Calculated properties

Q: What does DFT (r2SCAN) give for a vacant O site neighboring Si replacing Hf in ordered Hf0.5Zr0.5O2 (Pc, No. 7) (polar orthorhombic, layer-by-layer Hf/Zr ordering on (001), defect charge -2, O site (nearest neighbors: 2 Hf at 2.04–2.13 Å, 1 Zr at 2.17 Å)) (remark: such values missed their lab check, which had only other elements)?
A: The initial-state Zr 3d binding-energy shift from the perfect crystal (one atom 3.0 Å from the defect's centre) is -0.19 eV, the initial-state Zr 3d binding-energy shift from the perfect crystal (one atom 3.2 Å from the defect's centre) is -0.88 eV and the initial-state Zr 3d binding-energy shift from the perfect crystal (one atom 4.2 Å from the defect's centre) is -0.42 eV.

Q: What does DFT (r2SCAN) give for Cd replacing Zr in monoclinic ZrO2 (net charge 0 e) (remark: such values missed their lab check, which had only other elements)?
A: The initial-state Zr 3d binding-energy shift from the perfect crystal (one atom 3.4 Å from the defect's centre, the lower in value of 2 sorts there) is -0.20 eV, the initial-state Zr 3d binding-energy shift from the perfect crystal (one atom 3.4 Å from the defect's centre, the higher in value of 2 sorts there) is -0.10 eV, the initial-state Zr 3d binding-energy shift from the perfect crystal (one atom 3.5 Å from the defect's centre, the 3rd highest in value of 3 sorts there) is -0.19 eV, the initial-state Zr 3d binding-energy shift from the perfect crystal (mean over 2 atoms 3.5 Å from the defect's centre, the 2nd highest in value of 3 sorts there) is 0.03 eV, the initial-state Zr 3d binding-energy shift from the perfect crystal (one atom 3.5 Å from the defect's centre, the highest in value of 3 sorts there) is 0.10 eV and the initial-state Zr 3d binding-energy shift from the perfect crystal (one atom 4.0 Å from the defect's centre) is -0.27 eV.